When Y₃ScC₂Te₂ in P3m1 (lattice parameters set to Y₃ScC₂Se₂ values) is calculated with DFT-r2SCAN, the mean distance to the nearest neighbour is 2.573 Å and the mean distance from the Te site to its 6 nearest neighbours is 2.949 Å.

We ran DFT-r2SCAN on LiHfPtAl in F4̄3m (lattice parameters set to LiHfPtIn values) and found that its mean distance to the nearest neighbour is 2.798 Å and its mean distance from the Al site to its 8 nearest neighbours is 2.798 Å.